Simulation summary

Calculations on an O atom (bonded to 4 Zn; 2.11 Å from the defect) at interstitial H (charge -1; as a hydroxyl; nearest metals Zn at 2.3 Å, Zn at 2.3 Å, Zn at 2.4 Å, Zn at 2.4 Å and Zn at 2.5 Å) in amorphous ternary oxide containing gallium and zinc in a mole ratio of 1 to 5 with DFT-r2SCAN (remark: not checked against measurements; a learned potential made the glass; it may ionize in a larger cell; metals trap two of the electrons, and in HSE06 such forms are almost never as stable as charge +1; includes a lasting rearrangement of the glass; without the cell's charged background, about 0.2 eV higher per unit of positive charge; with the core hole its sign may differ) yield an O 1s BE shift (initial state only) vs. mean O BE of the defect-free film of -0.47 eV and an initial-state O 1s core-level binding energy shift relative to the same atom in the defect-free structure of -0.05 eV.
Calculations on vacancy-mediated migration of Os in hafnium(IV) carbide in Fm-3m, #225 (occupying the Hf lattice site, associated with a missing Hf atom) with DFT-r2SCAN (remark: not checked against measurements; a lower path may be missing; activation energies built on it missed their lab check) yield an activation energy for migration in three dimensions of 5.12 eV and a highest transition-state energy among the impurity hops, referenced to the ground-state impurity–vacancy complex of 4.94 eV.
Calculations on the gas-phase ligand exchange YCl3 + SiH2Cl2 → YHCl2 + SiHCl3 with transition-state theory with Eckart tunneling on CCSD(T)//ωB97X-D3(BJ) (remark: not checked against measurements; in ωB97M-V at 300 °C it's limited by the products' separation, so only an upper bound; its basis overbinds saddles with such heavy atoms, so the barrier is probably too low) yield a log10 of the high-pressure-limit rate constant (cm³ molecule⁻¹ s⁻¹) at 100 °C of -29.0, a log10 of the high-pressure-limit rate constant (cm³ molecule⁻¹ s⁻¹) at 200 °C of -24.7, a log10 of the high-pressure-limit rate constant (cm³ molecule⁻¹ s⁻¹) at 300 °C of -21.8 and a log10 of the high-pressure-limit rate constant (cm³ molecule⁻¹ s⁻¹) at 400 °C of -19.8.
With DFT-r2SCAN, we obtain for an O atom (bonded to 1 In, 1 Ga and 1 Zn; 3.78 Å from the defect) at an O vacancy holding two H (charge 0; as two H on metals; the missing O was bonded to 2 In and 2 Ga; nearest metals Ga at 2.2 Å, In at 2.3 Å, In at 2.4 Å, Ga at 2.5 Å and In at 3.4 Å) in amorphous InGaZnO_x (In/Ga/Zn molar ratio 2/3/1) (remark: not checked against measurements; a learned potential made the glass; with the core hole its sign may differ) an O 1s BE shift (initial state only) vs. mean O BE of the defect-free film of 0.23 eV and an initial-state O 1s core-level binding energy shift relative to the same atom in the defect-free structure of 0.01 eV.
Calculations on an O atom (bonded to 2 In and 2 Zn at 1.96 to 2.15 Å) in amorphous In-Ga-Zn oxide (In:Ga:Zn = 2:1:2) (defect-free, quenched sample 7) with r2SCAN with semicore states (remark: such values missed their lab check; a learned potential made the glass) yield a NQCC C_Q for ¹⁷O of -1.71 MHz.
Calculations on the Y_Al-Hf_Al associate in α-aluminum(III) oxide (charge 0, spin 1/2, about C3 symmetry, nucleus: O with 3 Al at 1.84 to 1.98 Å and 1 Hf at 2.04 Å, 2.04 Å from the atom with the most spin, mean of 3 alike) with DFT-HSE06 (remark: the sign means little, as η is near 1) yield an eQV_zz/h at the ¹⁷O nucleus of 2.52 MHz and a nuclear quadrupole coupling asymmetry η of 0.90.
Calculations on an ordered monolayer of the phosphonic acid C8H19O3P (R-PO(OH)2 → RPO3H* + ½ H2, R = octyl) on clean Pd(111) single-crystal surface (2-molecule cell, 4.36 molecules/nm²) with optB88-vdW on rev-vdW-DF2 geometries (remark: not checked against measurements; r2SCAN+rVV10's magnetism here may be an artefact; noisy by about 0.05 eV) yield a work function of the surface without the monolayer of 5.58 eV.
Calculations on Ba on Zn's site in wurtzite ZnO in P63mc (neutral) with DFT-r2SCAN yield a Ba–O interatomic distance (3 closest O neighbours) of 2.43 angstrom, a k_stretch(Ba–O) for the 3 nearest O atoms of 5.8 eV/Å², a 4th shortest Ba–O interatomic distance of 2.48 angstrom and a bond-stretching force constant k between Ba and its 4th closest O atom of 4.7 eV/Å².